Calculated properties

We ran DFT (PBE) on hexagonal iron gallium arsenide (Fe3GaAs) in P-6m2, hexagonal and found that its largest atom-resolved magnetic moment is 2.30 μB, its volume magnetization μ0M is 1.05 T, its abs((N_↑ − N_↓)/(N_↑ + N_↓)) at EF is 33 % and its energy by which FM order is favored over the best competing order is 67 meV per magnetic atom.
We ran r2SCAN meta-GGA on CaY2H4 in R-3m and found that its largest atom-resolved magnetic moment is 0.09 μB, its volume magnetization μ0M is 0.13 T, its abs((N_↑ − N_↓)/(N_↑ + N_↓)) at EF is 32 % and its energy by which FM order is favored over the best competing order is 50 meV per magnetic atom.
When rhombohedral cobalt manganese oxide (Co3Mn4O8) in R-3m, rhombohedral is calculated with r2SCAN+U, the largest atom-resolved magnetic moment is 4.22 μB, the volume magnetization μ0M is 0.36 T and the energy by which FM order is favored over the best competing order is -62 meV per magnetic atom.
We ran r2SCAN+U on SrCoO2F in Pmmm and found that its largest atom-resolved magnetic moment is 2.39 μB, its volume magnetization μ0M is 0.00 T and its abs((N_↑ − N_↓)/(N_↑ + N_↓)) at EF is 0.0 %.
When V2F5 in C2/c is calculated with r2SCAN+U, the largest atom-resolved magnetic moment is 2.19 μB, the volume magnetization μ0M is 0.66 T and the energy by which FM order is favored over the best competing order is 3 meV per magnetic atom.
We ran r2SCAN meta-GGA on KCr3O8 in C2/m and found that its largest atom-resolved magnetic moment is 2.22 μB, its volume magnetization μ0M is 0.00 T and its energy by which FM order is favored over the best competing order is -12.2 meV per magnetic atom.
When rhombohedral vanadium chromium iron antimonide (VCrFeSb3) in R3c, rhombohedral is calculated with r2SCAN meta-GGA, the largest atom-resolved magnetic moment is 3.20 μB, the volume magnetization μ0M is 0.00 T, the abs((N_↑ − N_↓)/(N_↑ + N_↓)) at EF is 0.0 % and the energy by which FM order is favored over the best competing order is -9 meV per magnetic atom.
When tetragonal cerium iridium silicide (CeIrSi3) in I4mm, tetragonal is calculated with r2SCAN meta-GGA, the largest atom-resolved magnetic moment is 0.84 μB and the abs((N_↑ − N_↓)/(N_↑ + N_↓)) at EF is 20 %.
When monoclinic chromium niobium oxide (Cr2Nb4O13) in C2/m, monoclinic is calculated with r2SCAN+U, the largest atom-resolved magnetic moment is 2.39 μB, the volume magnetization μ0M is 0.00 T and the energy by which FM order is favored over the best competing order is -1 meV per magnetic atom.
When monoclinic lutetium manganese copper carbide (Lu10Mn12CuC18) in Cm, monoclinic is calculated with r2SCAN meta-GGA (remark: the magnetic order is undecided), the largest atom-resolved magnetic moment is 4.10 μB, the volume magnetization μ0M is 0.06 T, the abs((N_↑ − N_↓)/(N_↑ + N_↓)) at EF is 25 % and the energy by which FM order is favored over the best competing order is -8 meV per magnetic atom.
We ran r2SCAN meta-GGA on rhombohedral LiMn2AsO6 in R3, rhombohedral and found that its largest atom-resolved magnetic moment is 4.02 μB, its volume magnetization μ0M is 0.24 T and its energy by which FM order is favored over the best competing order is -67 meV per magnetic atom.
When monoclinic KLiMn2Si4O12 in C2, monoclinic is calculated with r2SCAN+U (remark: the magnetic order is undecided), the largest atom-resolved magnetic moment is 3.34 μB, the volume magnetization μ0M is 0.39 T and the energy by which FM order is favored over the best competing order is 0.0 meV per magnetic atom.